[a learned potential, quasi-harmonic to first order, on a structure that the potential relaxed and DFT didn't] rhombohedral Ni₇Cd₆ (space group #166): thermal expansion along c at 300 K by a learned potential = 16.2 10⁻⁶/K
[a learned potential, quasi-harmonic to first order, on a structure that the potential relaxed and DFT didn't] Sc8O (space group P-3m1): thermal expansion along c at 300 K by a learned potential = 15.6 10⁻⁶/K
[a learned potential, quasi-harmonic to first order, on a structure that the potential relaxed and DFT didn't] cubic Cs₂CaCdF₆ (space group #225): thermal expansion along c at 300 K by a learned potential = 14.4 10⁻⁶/K
[a learned potential, quasi-harmonic to first order, on a structure that the potential relaxed and DFT didn't] orthorhombic LiTi₂N₃ (space group #71): thermal expansion along c at 300 K by a learned potential = 14.0 10⁻⁶/K
[a learned potential, quasi-harmonic to first order, on a structure that the potential relaxed and DFT didn't] YSnSbO6 (space group P312): thermal expansion along c at 300 K by a learned potential = 5.8 10⁻⁶/K
[a learned potential, quasi-harmonic to first order, on a structure that the potential relaxed and DFT didn't] Ba4Mo6O19 (space group I23): thermal expansion along c at 300 K by a learned potential = 4.9 10⁻⁶/K
[a learned potential, quasi-harmonic to first order, on a structure that the potential relaxed and DFT didn't] Pm3Pd20As6 (space group Fm-3m): thermal expansion along c at 300 K by a learned potential = 12.9 10⁻⁶/K
[a learned potential, quasi-harmonic to first order, on a structure that the potential relaxed and DFT didn't] hexagonal Ti₇Co₆B₈ (space group #175): thermal expansion along c at 300 K by a learned potential = 8.8 10⁻⁶/K
[a learned potential, quasi-harmonic to first order, on a structure that the potential relaxed and DFT didn't] cubic Sc₃Co₄Cu (space group #229): thermal expansion along c at 300 K by a learned potential = 12.7 10⁻⁶/K
[a learned potential, quasi-harmonic to first order, on a structure that the potential relaxed and DFT didn't] rhombohedral scandium borate (space group #167): thermal expansion along c at 300 K by a learned potential = 10.8 10⁻⁶/K [experiment: ScBO3 (calcite type, R-3c): linear thermal expansion coefficient 9.72 10⁻⁶/K (along c, 298 K)]
[a learned potential, quasi-harmonic to first order, on a structure that the potential relaxed and DFT didn't] tetragonal Re₄Al₃ (space group #139): thermal expansion along c at 300 K by a learned potential = 6.1 10⁻⁶/K
[a learned potential, quasi-harmonic to first order, on a structure that the potential relaxed and DFT didn't] rhombohedral Pt₄Cu₃Sn (space group #166): thermal expansion along c at 300 K by a learned potential = 12.6 10⁻⁶/K
[a learned potential, quasi-harmonic to first order, on a structure that the potential relaxed and DFT didn't] cubic La₃Au₃As₄ (space group #220): thermal expansion along c at 300 K by a learned potential = 12.2 10⁻⁶/K
[a learned potential, quasi-harmonic to first order, on a structure that the potential relaxed and DFT didn't] Ir2Si3Te3 (space group R-3): thermal expansion along c at 300 K by a learned potential = 6.6 10⁻⁶/K
[a learned potential, quasi-harmonic to first order, on a structure that the potential relaxed and DFT didn't] PmPd4Ag (space group F-43m): thermal expansion along c at 300 K by a learned potential = 11.7 10⁻⁶/K
[a learned potential, quasi-harmonic to first order, on a structure that the potential relaxed and DFT didn't] cubic Mg₆Ni₁₆As₇ (space group #225): thermal expansion along c at 300 K by a learned potential = 14.8 10⁻⁶/K